## 2H-tungsten diselenide, Sc atom occupying a W lattice site
HSE results
Sc–Se nearest-neighbour bond length for charge 0: 2.59 Å
Sc off-site displacement, q = 0: 0.02 Å
Sc–Se nearest-neighbour bond length for charge -2: 2.59 Å
Sc off-site displacement, q = -2: 0.01 Å
Sc–Se nearest-neighbour bond length for charge -3: 2.58 Å
Sc off-site displacement, q = -3: 0.01 Å